Simulation summary

Within harmonic transition-state theory on rev-vdW-DF2, the dissociation of adsorbed Al(N(CH3)2)Cl2 into adsorbed Al(N(CH3)2)Cl and Cl on Al/Rh-terminated RhAl(110) (remark: this method missed its lab check on barriers) is found to have a base-10 logarithm of the forward reaction rate constant in s⁻¹ at 200 °C of 11.4, a base-10 logarithm of the forward reaction rate constant in s⁻¹ at 300 °C of 11.7, a base-10 logarithm of the forward reaction rate constant in s⁻¹ at 400 °C of 11.8, a log10 of the reverse rate coefficient in s⁻¹ per surface site at 300 °C, for unit coverages of the reacting species of 9.9 and a log10 of the reactive sticking coefficient at 300 °C of 0.0.
SiH2Cl on Co/Si-terminated CoSi(100) with 8.5 preadsorbed Cl atoms/nm² (supercell area of 1.17 nm²) was studied in rev-vdW-DF2 (remark: the surface itself rearranges; the layer rearranges into a higher form than its reference, and a lower one may exist), where its sum of net atomic Bader charges over the adsorbate equals 0.11 e, its work function shift upon adsorption equals 0.06 eV and its wavenumber of the stiffest harmonic adsorbate mode equals 2241 1/cm.
P at the (10-13)[1-210] symmetric tilt grain boundary of hcp Ru (areal solute density 1/0.67 nm⁻²) was studied in r²SCAN (remark: only its sign was checked against measurements; the host has moments that may be an artifact), where its change in Griffith work of interfacial separation per solute atom (Rice-Wang, negative if embrittling), solute at the energetically preferred site on either fracture surface equals -2.10 eV and its change in work of separation per area, solute in the most favourable surface site on either side of the fracture equals -0.50 J/m².
the reaction of HF with SiF3–OSi(OH)3 (model compound for SiO2) that cleaves the Si–O linkage in aqueous solution (associative pathway, 3 additional explicit waters, etchant concentration 1 mol/L) was studied in PBE0-D3(BJ)/SMD//B3LYP-D4 (remark: this method missed its lab check), where its activation free energy at 25 °C (largest rise from the reactants or any earlier minimum) equals 35.4 kJ/mol and its log10 of the Eyring rate constant per bond (s⁻¹) at 25 °C and 1 M etchant equals 6.6.